Calculated properties

- RbH2BrF8 (C2/m): r2SCAN shifted to the HSE06 gap index of refraction for b-polarized light (589 nm) 1.59, refractive index at 589 nm for light polarized at 13° to a 1.61, n at 589 nm along the indicatrix axis 26° from the crystallographic c axis 1.63